First-principles data

## hydroxylated monoclinic HfO2(-111), with 2.3 terminal OH and 2.3 bridging OH per nm², surface Hf atom (bonded to 6 O, and to O of the adsorbate; 1.6 Å below the adsorbate-free surface's top heavy atom) beside the adsorbed product of the step O-H* + O-Hf(OH)3* → (O)2Hf(OH)2* + H2O (earlier: HfCl4 binds at O-H and loses Cl as HCl, then H2O replaces the grafted group's Cl with OH, releasing HCl (three times)), coverage 0.76 per nm²
r2SCAN ΔSCF on r2SCAN+rVV10 geometries results
remark: its lab check passed, but had no case like this; the product may have lower forms; less sure for a transition metal in a compound
ΔE_B(Hf 4f7/2) relative to the substrate line: 0.30 eV
Hf 4f7/2 XPS shift due to initial-state effects, measured from the substrate's own peak: 0.22 eV
core-hole screening contribution to the Hf 4f7/2 BE shift relative to the substrate signal: 0.08 eV

## α-cristobalite SiO₂(101) surface with 4.9 single silanol groups per nm², Hf atom (in C16H41HfN4; bonded to 4 N, and to O of the surface) of reacted Hf(NEt2)4 (turned into C16H41HfN4 (with H from the slab, on O)), coverage = 0.61/nm2
HSE06 ΔSCF on r2SCAN+rVV10 geometries results
remark: not checked against measurements; other products may be lower; less sure for a transition metal in a compound
core-level Hf 4f7/2 binding-energy shift (relative to Hf bonded to 4 N in gaseous Hf(NEt2)4): 0.45 eV